Computed values

When W3VSe8 (P-6m2) ((10-10)-plane biaxial strain: +1.6%) is calculated with rev-vdW-DF2, the net magnetic moment μ is 0.07 μ_B/atom.
We ran HSE06 on VBBiO (P4/nmm) and found that its net magnetic moment μ is 0.48 μ_B/atom.
When Pt7Ni (Fm-3m) (-1% uniaxial strain along [111]) is calculated with mBEEF, the net magnetic moment μ is 0.29 μ_B/atom.
When Rb4MoS4 (P-43m) (applied [110]–[001] shear of +2.4%) is calculated with PBEsol, the net magnetic moment μ is 0.22 μ_B/atom.
When NaMnPO5 (P-1) is calculated with PBEsol, the net magnetic moment μ is 0.00 μ_B/atom.
We ran r²SCAN on FePt4Pd4 (I4/mmm) and found that its net magnetic moment μ is 0.65 μ_B/atom.
When V2CrGaO6 (R3) is calculated with mBEEF, the net magnetic moment μ is 0.10 μ_B/atom.
When CrPt2Zn (P4/mmm) is calculated with LDA, the net magnetic moment μ is 0.00 μ_B/atom.
We ran r²SCAN on ScIrCoGe (F-43m) (at p = 15 GPa) (remark: doubtful: a reported test of magnetic order or of stability may not show what is said of it) and found that its net magnetic moment μ is 0.25 μ_B/atom.
We ran MS1 on Cr2Se3 (P-31c) and found that its net magnetic moment μ is 1.20 μ_B/atom.
When CrNi3Te4 (R3m) (120° spin spiral) is calculated with HSE06, the net magnetic moment μ is 0.00 μ_B/atom.
When MnNiZn6 (I4/mmm) is calculated with r²SCAN, the net magnetic moment μ is 0.00 μ_B/atom.
When MnFe5Co6 (Cmmm) is calculated with r²SCAN, the net magnetic moment μ is 2.24 μ_B/atom.
When MnFeCo3Ni2Pd (C2/c) is calculated with r²SCAN, the net magnetic moment μ is 1.74 μ_B/atom.
When Cr2Fe5Pd3 (P2/m) (applied [001]–[010] shear of +2.25%) is calculated with r²SCAN (remark: doubtful: the cells may be in different spin or electronic states, so their differences needn't come from the stated change), the net magnetic moment μ is 2.08 μ_B/atom.
We ran LDA on V2SnO6 (P-31m) (spins ferromagnetic) and found that its net magnetic moment μ is 0.17 μ_B/atom.
We ran TASK on LuCr2AlO6 (R3) (on the lattice of ScCr2AlO6) and found that its net magnetic moment μ is 0.60 μ_B/atom.
When Ru2Co11NiZn2 (I4/mmm) ((001)-plane biaxial strain: -2%) is calculated with SOGGA11, the net magnetic moment μ is 0.56 μ_B/atom.
We ran optB86b-vdW on CuGeO3 (R3c) and found that its net magnetic moment μ is 0.20 μ_B/atom.
When MnFe2MgN (P4/mmm) ((001)-plane biaxial strain: -1%) is calculated with LDA+SOC, the net magnetic moment μ is 0.57 μ_B/atom.
When Cr5Al2CN2 (R-3m) (FM state) is calculated with HSE06, the net magnetic moment μ is 0.90 μ_B/atom.
When C6H18Cr2N12 (R-3) (+1.6% strain along [1-100], no Poisson relaxation) is calculated with r2SCAN0, the net magnetic moment μ is 0.16 μ_B/atom.
When Fe2CuAlC (P4/mmm) is calculated with LDA, the net magnetic moment μ is 0.16 μ_B/atom.
We ran LDA on TiVSn2S8 (P-3m1) (-3.6% biaxial strain in the (0001) plane) and found that its net magnetic moment μ is 0.08 μ_B/atom.